- Al₂O₃, recoil event initiated on the oxygen sublattice, corundum structure, PKA coordinated by 4 Al, 190-atom supercell at 0 K, recoil direction [-0.23 1 -0.77 0.51], 55° from the direction to a bonded neighbor, impact parameter 0.7 Å with the O atom 2.6 Å ahead, single trajectory, PKA energy 39.1 eV: r2SCAN molecular dynamics time of the highest potential energy 54.9 fs, distance of the struck atom from its site (at the highest potential energy) 4.95 Å, closest Al-Al approach in the cell 2.36 Å, closest Al-O approach in the cell 1.48 Å, closest O-O approach in the cell 1.15 Å
- gaseous Ta(NtBu)(NEt2)2, name: (tert-butylimido)bis(diethylamido)tantalum: binary-encounter-Bethe (BEB) theory on Hartree-Fock orbitals with an ωB97M-V threshold (remark: not checked against measurements; Hartree-Fock's electronic state may differ from DFT's) peak total electron-impact ionization cross section 43.0 Å², electron energy at the peak of the ionization cross section 75 eV